DFT results

Formula & Space group & Case & Theory & Highest phonon energy ħω_max [meV] \\
\hline
tetragonal Y₂Pd₄P₃ & I-4m2 & - & r2SCAN & 51 \\
hexagonal Y₃Ir₂AuIn₃ & P-62m & - & r2SCAN & 23 \\
hexagonal LaNiP & P6₃/mmc & - & r2SCAN & 40 \\
SrAu2Ga2 & P4/nmm & - & r2SCAN & 23 \\
L12 ScPd₃ & - & - & r2SCAN & 27 \\
cristobalite-like germanium(IV) selenide & I-42d & holes & PBEsol on HSE06 bands + spin-orbit coupling & 39 \\
tetragonal HfCuSiAs & P4/nmm & - & PBEsol + spin-orbit coupling & 44 \\
hexagonal ErPtSn & P-62m & - & r2SCAN & 23 \\
V₂GeC MAX phase & - & - & r2SCAN & 83 \\
chalcopyrite cadmium tin diphosphide & - & mobile electrons & PBEsol on HSE06 bands & 44 \\
CaF2-type PtGa₂ & - & - & r2SCAN & 25 \\
tetragonal Sc₃Ru₂Pd & P4/mmm & - & r2SCAN & 40 \\